Computed values

Q: What does r²SCAN with HSE06 band edges give for ScCu on top of ZnO (000-1) (remark: this method failed its lab check)?
A: The electron Schottky barrier is -0.60 eV and the hole Schottky barrier is 3.10 eV.

Task: estimate the r²SCAN with HSE06 band edges result for NiGe on top of CdS (000-1) (remark: this method failed a lab check: a barrier's change between two contacts on one III–V crystal; this method failed a lab check: a barrier's change between two nitrides or other such compounds on Si or Ge).
Answer: electron Schottky barrier 0.24 eV and hole Schottky barrier 1.92 eV

Q: What does r²SCAN+rVV10 with HSE06 band edges give for the Ni (111)–Sr-terminated SrSnO3 (010) (orthorhombic perovskite type) interface?
A: The electron Schottky barrier is 0.50 eV.

Task: estimate the r²SCAN+rVV10 with HSE06 band edges result for P63/mmc Ti2GaN(10-11) on Fm-3m CaTe(100) (remark: this method failed a lab check: a barrier's change between two metals on one substrate).
Answer: electron Schottky barrier 0.44 eV and hole Schottky barrier 1.58 eV

Q: What does r²SCAN with HSE06 band edges give for V3Pt on top of AlP (110) (remark: this method failed its lab check)?
A: The electron Schottky barrier is 1.07 eV and the hole Schottky barrier is 1.19 eV.

Q: What does r²SCAN+rVV10 with HSE06 band edges give for Fm-3m Ag(111) on P63mc CdSe(0001)A (remark: this method failed a lab check: a barrier's change between two metals on one substrate)?
A: The electron Schottky barrier is 0.13 eV and the hole Schottky barrier is 1.33 eV.
In experiments on Ag on CdSe, the Schottky barrier for electrons is 0.43 eV (300 K, vacuum cleaved, photoresponse).

Q: What does HSE06 give for fluorine interstitial at the NiGe(101)/Ge(111) interface (1.79×10¹⁴ per cm²) (remark: another sort of site lies lower; an idealized interface; the same calculation in r2SCAN failed its lab check)?
A: The electron Schottky barrier height is 0.63 eV and the SBH for holes is 0.12 eV.

Task: estimate the r²SCAN+rVV10 with HSE06 band edges result for an α2-Ti3Al (10-10)/rhombohedral RbNdSe2 (0001) stack (remark: this method failed a lab check: a barrier's change between two metals on one substrate; 4f levels left out).
Answer: electron Schottky barrier 2.45 eV and hole Schottky barrier 0.06 eV

Q: What does r²SCAN+rVV10 with HSE06 band edges give for SnO monolayer in contact with PdTe2 (remark: this method failed a lab check: a barrier's change between two contacts, against spectra)?
A: The electron Schottky barrier is 2.157 eV and the hole Schottky barrier is 1.831 eV.

Q: What does r²SCAN+rVV10 with HSE06 band edges give for the Rh (001)–HfSiO4 (100) (zircon type) interface?
A: The electron Schottky barrier is 3.01 eV.

Task: estimate the r²SCAN with HSE06 band edges result for ZrNi on Si(111) (remark: this method failed its lab check).
Answer: electron Schottky barrier 0.30 eV and hole Schottky barrier 0.82 eV

Task: estimate the r²SCAN with HSE06 band edges result for RhTe on top of O-terminated diamond (110) (remark: this method failed its lab check).
Answer: electron Schottky barrier 3.98 eV and hole Schottky barrier 1.32 eV

Q: What does r²SCAN+rVV10 with HSE06 band edges give for an orthorhombic PtSi (011)/trigonal SrMg2N2 (10-11) stack (remark: this method failed a lab check: a barrier's change between two metals on one substrate)?
A: The electron Schottky barrier is 0.90 eV and the hole Schottky barrier is 2.05 eV.

Q: What does r²SCAN+rVV10 with HSE06 band edges give for a fcc Pd (110)/cubic ScAuSn (110) stack (remark: this method failed a lab check: a barrier's change between two metals on one substrate)?
A: The electron Schottky barrier is 0.32 eV and the hole Schottky barrier is -0.16 eV.

Q: What does r²SCAN+rVV10 with HSE06 band edges give for the Ag (111)–MgWO4 (−111) (wolframite type) interface?
A: The electron Schottky barrier is 0.79 eV.

Task: estimate the r²SCAN with HSE06 band edges result for WRh3 on Si(001) (remark: this method failed its lab check).
Answer: electron Schottky barrier 0.61 eV and hole Schottky barrier 0.51 eV

Q: What does r²SCAN+rVV10 with HSE06 band edges give for WSe2 monolayer in contact with Nb (110) (remark: this method failed a lab check: a barrier's change between two contacts, against spectra)?
A: The electron Schottky barrier is 0.731 eV and the hole Schottky barrier is 1.018 eV.

Q: What does r²SCAN with HSE06 band edges give for Ta5B6 on GaP(001) (remark: this method failed its lab check)?
A: The electron Schottky barrier is 1.12 eV and the hole Schottky barrier is 1.11 eV.

Task: estimate the r²SCAN+rVV10 with HSE06 band edges result for Sb2Te3 monolayer in contact with TaC (100) (remark: this method failed a lab check: a barrier's change between two contacts, against spectra).
Answer: electron Schottky barrier -0.362 eV and hole Schottky barrier 1.096 eV

Task: estimate the r²SCAN with HSE06 band edges result for IrSi on GaP(001) (remark: this method failed a lab check: a barrier's change between two contacts on one III–V crystal; this method failed a lab check: a barrier's change between two nitrides or other such compounds on Si or Ge).
Answer: electron Schottky barrier 1.27 eV and hole Schottky barrier 0.96 eV

Task: estimate the r²SCAN+rVV10 with HSE06 band edges result for a rhombohedral LaCuO3 (01-12)/α-Mg3Sb2 (0001) stack (remark: this method failed a lab check: a barrier's change between two metals on one substrate).
Answer: electron Schottky barrier 0.67 eV and hole Schottky barrier -0.16 eV

Task: estimate the r²SCAN with HSE06 band edges result for α-FeSi2 on AlSb(110) (remark: this method failed a lab check: a barrier's change between two contacts on one III–V crystal; this method failed a lab check: a barrier's change between two nitrides or other such compounds on Si or Ge).
Answer: electron Schottky barrier 1.32 eV and hole Schottky barrier 0.26 eV

Task: estimate the r²SCAN+rVV10 with HSE06 band edges result for a hexagonal Ti3Se4 (10-10)/hexagonal AlN (11-20) stack (remark: this method failed a lab check: a barrier's change between two metals on one substrate).
Answer: electron Schottky barrier 2.53 eV and hole Schottky barrier 3.11 eV

Q: What does r²SCAN with HSE06 band edges give for Ti5Ge3 on top of AlN (000-1) (remark: this method failed its lab check)?
A: The electron Schottky barrier is 2.67 eV and the hole Schottky barrier is 2.93 eV.

Q: What does r²SCAN with HSE06 band edges give for ScRh3 on top of BeTe (001) (remark: this method failed its lab check)?
A: The electron Schottky barrier is 1.95 eV and the hole Schottky barrier is 0.46 eV.

Task: estimate the r²SCAN with hybrid band edges result for amorphous Al0.9Mg0.1O1.45 on monolayer MoSe2 (remark: a learned potential made the glass; this method failed its lab check).
Answer: conduction-band offset ΔEc (Al0.9Mg0.1O1.45 minus MoSe2) 1.892 eV and valence-band offset ΔEv (barrier for holes from MoSe2 into Al0.9Mg0.1O1.45) 3.392 eV

Task: estimate the r²SCAN+rVV10 with HSE06 band edges result for the Ir (111)–Ta2O5 (100) (B-type pentoxide type) interface.
Answer: electron Schottky barrier 1.34 eV

Task: estimate the r²SCAN+rVV10 with HSE06 band edges result for a NiAs-type RhTe (10-11)/β-Mg2V2O7 (001) stack (remark: this method failed a lab check: a barrier's change between two metals on one substrate).
Answer: electron Schottky barrier 0.45 eV and hole Schottky barrier 3.77 eV

Task: estimate the r²SCAN+rVV10 with HSE06 band edges result for InSe monolayer in contact with NbC (100) (remark: this method failed a lab check: a barrier's change between two contacts, against spectra).
Answer: electron Schottky barrier -0.014 eV and hole Schottky barrier 2.426 eV

Q: What does r²SCAN with HSE06 band edges give for ScNi2 on top of CdZnTe2 (001) (remark: this method failed its lab check)?
A: The electron Schottky barrier is 0.68 eV and the hole Schottky barrier is 0.80 eV.

Task: estimate the r²SCAN+rVV10 with HSE06 band edges result for the Ir (001)–Ti-terminated PbTiO3 (100) (tetragonal perovskite type) interface.
Answer: electron Schottky barrier 1.00 eV

Q: What does r²SCAN with hybrid band edges give for GaN with an amorphous Ta0.6Si0.4O1.67N0.42 overlayer (remark: a learned potential made the glass; this method failed a lab check: barrier for electrons)?
A: The conduction-band offset ΔEc (Ta0.6Si0.4O1.67N0.42 minus GaN) is 1.237 eV.